Simulation summary

Compound & Space group & Functional & Result \\
\hline
FrK$_{2}$Sb & Fm-3m, cubic & r2SCAN+rVV10 & energy above hull 0.0 meV/atom; density 4.38 g/cm³; formation energy with spin-orbit coupling -0.564 eV/atom \\
Cs$_{3}$Pb$_{2}$CuCl$_{9}$ & C2/m, monoclinic & r2SCAN+U+rVV10 & sizes of spin moments (with spin-orbit coupling, Cu) 0.54 μB \\